{"compound": "Mo(110), with half a layer of O in threefold hollows (2×1), then modified (added F: 3.6 per nm²)", "system": "recoil ejection of F from the surface, outward normal impulse on an outermost fluorine atom bound to the surface via 3 molybdenum neighbors, 1.12 nm² simulation cell at 0 K", "method": "r²SCAN molecular dynamics", "remark": "this method missed its lab check on differences between elements' cohesive energies; from the kinematics of one elastic head-on hit from behind, so not a sputtering threshold", "incident He ion energy E_i at which T_max reaches the recoil threshold [eV]": 8.92, "incident Ne ion energy E_i at which T_max reaches the recoil threshold [eV]": 5.13, "incident Ar ion energy E_i at which T_max reaches the recoil threshold [eV]": 5.87, "incident Kr ion energy E_i at which T_max reaches the recoil threshold [eV]": 8.51, "incident Xe ion energy E_i at which T_max reaches the recoil threshold [eV]": 11.6, "minimum incident electron energy to transfer the threshold recoil energy [keV]": 42.6}
{"compound": "clean InP(110) surface", "system": "recoil ejection of P from the surface, P atom held by 3 P-In bonds to the surface, 0.01 Å below the outermost atom, recoil direction 50° from the outward normal with random open azimuth, 1.47 nm² cell, 0 K", "method": "r²SCAN molecular dynamics", "remark": "not checked against measurements; it probably has to squeeze past another atom; from the kinematics of one elastic head-on hit from behind, so not a sputtering threshold", "incident He ion energy E_i at which T_max reaches the recoil threshold [eV]": 16.7, "incident Ne ion energy E_i at which T_max reaches the recoil threshold [eV]": 7.10, "incident Ar ion energy E_i at which T_max reaches the recoil threshold [eV]": 6.90, "incident Kr ion energy E_i at which T_max reaches the recoil threshold [eV]": 8.61, "incident Xe ion energy E_i at which T_max reaches the recoil threshold [eV]": 11.0, "minimum incident electron energy to transfer the threshold recoil energy [keV]": 88.2}
{"compound": "clean GaAs(110) surface", "system": "recoil ejection of As from the surface, θ = 50° from the outward normal, φ random over open azimuths, highest atom As with 3 As-Ga surface bonds, 1.35 nm² cell, T = 0 K", "method": "r²SCAN molecular dynamics", "remark": "not checked against measurements; it probably has to squeeze past another atom; a weaker kick sends it skimming sideways, and might free it in the end; from the kinematics of one elastic head-on hit from behind, so not a sputtering threshold", "incident He ion energy E_i at which T_max reaches the recoil threshold [eV]": 50.9, "incident Ne ion energy E_i at which T_max reaches the recoil threshold [eV]": 14.7, "incident Ar ion energy E_i at which T_max reaches the recoil threshold [eV]": 10.8, "incident Kr ion energy E_i at which T_max reaches the recoil threshold [eV]": 9.83, "incident Xe ion energy E_i at which T_max reaches the recoil threshold [eV]": 10.6, "minimum incident electron energy to transfer the threshold recoil energy [keV]": 266}
{"compound": "4H SiC (0001) slab with one H on every top Si atom", "system": "recoil ejection of C from the surface, C atom held by 4 C-Si bonds to the surface, 2.10 Å below the outermost atom, recoil direction 25° from the outward normal with random open azimuth, 0.98 nm² cell, 0 K", "method": "r²SCAN molecular dynamics", "remark": "not checked against measurements; it probably has to squeeze past another atom; from the kinematics of one elastic head-on hit from behind, so not a sputtering threshold", "incident He ion energy E_i at which T_max reaches the recoil threshold [eV]": 25.6, "incident Ne ion energy E_i at which T_max reaches the recoil threshold [eV]": 20.5, "incident Ar ion energy E_i at which T_max reaches the recoil threshold [eV]": 27.0, "incident Kr ion energy E_i at which T_max reaches the recoil threshold [eV]": 43.7, "incident Xe ion energy E_i at which T_max reaches the recoil threshold [eV]": 62.4, "minimum incident electron energy to transfer the threshold recoil energy [keV]": 96.0}
{"compound": "clean Al(111) + 10.9 O/nm²", "system": "recoil ejection of Al from the surface, θ = 0° kick along the outward normal to Al, anchored by 9 Al-Al and 3 Al-O bonds, 0.68 Å below the highest atom, 0.83 nm² cell, 0 K", "method": "r²SCAN molecular dynamics", "remark": "this method missed its lab check on differences between elements' cohesive energies; from the kinematics of one elastic head-on hit from behind, so not a sputtering threshold", "incident He ion energy E_i at which T_max reaches the recoil threshold [eV]": 20.1, "incident Ne ion energy E_i at which T_max reaches the recoil threshold [eV]": 9.22, "incident Ar ion energy E_i at which T_max reaches the recoil threshold [eV]": 9.38, "incident Kr ion energy E_i at which T_max reaches the recoil threshold [eV]": 12.3, "incident Xe ion energy E_i at which T_max reaches the recoil threshold [eV]": 16.0, "minimum incident electron energy to transfer the threshold recoil energy [keV]": 101}
{"compound": "hydroxylated m-ZrO₂ (1̄11) with bridging OH at 4.5 per nm²", "system": "recoil ejection of Zr from the surface, primary knock-on atom Zr, 2.05 Å deeper than the outermost atom, 6 Zr–O bonds to the slab, directed along the normal toward vacuum, 1.33 nm² cell, 0 K", "method": "r²SCAN molecular dynamics", "remark": "not checked against measurements; may be off, as the trajectory didn't conserve energy well; the free atom's calculated spin isn't the real one's; a weaker kick sends it skimming sideways, and might free it in the end; from the kinematics of one elastic head-on hit from behind, so not a sputtering threshold", "incident He ion energy E_i at which T_max reaches the recoil threshold [eV]": 137, "incident Ne ion energy E_i at which T_max reaches the recoil threshold [eV]": 37.1, "incident Ar ion energy E_i at which T_max reaches the recoil threshold [eV]": 26.0, "incident Kr ion energy E_i at which T_max reaches the recoil threshold [eV]": 22.0, "incident Xe ion energy E_i at which T_max reaches the recoil threshold [eV]": 22.7, "minimum incident electron energy to transfer the threshold recoil energy [keV]": 582}
{"compound": "initially bare β-Si3N4(10-10), then modified (2 N replaced by 3 O: 0.8 per nm²)", "system": "recoil ejection of Si from the surface, kick along the outward normal to the Si atom, which has 3 Si-N and 1 Si-O bonds to the surface and lies 2.20 Å below the highest atom, 1.32 nm² cell at 0 K", "method": "r²SCAN molecular dynamics", "remark": "not checked against measurements; from the kinematics of one elastic head-on hit from behind, so not a sputtering threshold", "incident He ion energy E_i at which T_max reaches the recoil threshold [eV]": 49.6, "incident Ne ion energy E_i at which T_max reaches the recoil threshold [eV]": 22.3, "incident Ar ion energy E_i at which T_max reaches the recoil threshold [eV]": 22.4, "incident Kr ion energy E_i at which T_max reaches the recoil threshold [eV]": 28.8, "incident Xe ion energy E_i at which T_max reaches the recoil threshold [eV]": 37.3, "minimum incident electron energy to transfer the threshold recoil energy [keV]": 227}